DFT results

| formula | space group | system | theory | remark | result |
|---|---|---|---|---|---|
| Ni₃Sb₂ | Ibam, #72 | (001)-plane biaxial strain: +2% | HISS | - | V/N 15.6 Å³ per atom |
| CoPdRhY₄ | P2/m, #10 | - | r2SCAN | - | bulk modulus 83 GPa |
| NpPd2Si2 | I4/mmm | +3.6% biaxial strain in the (110) plane, other dimensions held | HSE06 | not the ground state; doubtful: the cell isn't fully relaxed | DOS within ~0.2 eV of E_F 0.495 states/eV per atom; spin polarization near E_F -9.44 %; highest spin moment of any atom 3.849 Bohr magnetons; energy relative to the unstrained structure 40.72 meV/atom; avg. in-plane stress (+ = tension) 9.334 GPa |
| CaNPb₂Sb | P4/mmm, #123 | - | PBEsol | - | V/N 23.9 Å³ per atom |
| Fe4CoSe8 | C2/m | - | PET-OMat-S (machine-learned potential) | without LO-TO splitting | top zone-centre optical mode 294 cm^-1 |
| Sr4Te3S | Pm-3m | -1% uniaxial strain along [001] | PBEsol | - | lowest zone-center optical phonon frequency (negative if imaginary) 24.10 cm^-1; mean high-frequency relative permittivity 5.969; static refractive index n(0) averaged over directions 2.443 |
| CoNiPt | P3m1, #156 | (11-20)-plane biaxial strain: +1.5% | PET-OMat-S (machine-learned potential) | - | energy relative to the unstrained structure 6.753 meV/atom; avg. in-plane stress (+ = tension) 5.564 GPa |
| ordered W₀.₅Mo₀.₅CrC | Pm, #6 | - | r2SCAN | - | V/N 11.1 Å³ per atom |
| Sc2TiO | P63/mmc | - | BEEF-vdW | - | calculated band-gap energy 0.00 eV |
| PrAg7O12 | Im-3 | +2.25% uniaxial strain along [110] | MS-PBEl | - | DOS within ~0.4 eV of E_F 0.304 states/eV per atom |
| Cd₆S₅Te | R3, #146 | [1-100] axis strained uniaxially by +1% | HSE06 | - | electron effective mass 0.16 m_0 |
| Ca₂H₂O₃ | P-3m1, #164 | - | rev-vdW-DF2 | - | threshold energy for strong absorption (10 per micrometer) 5.000 eV; reflectance R at λ = 589 nm 8.280 %; n at 589 nm 1.808; extinction coefficient k at 589 nm 0.000; n at 193 nm 1.892; extinction coefficient k at 193 nm 0.426 |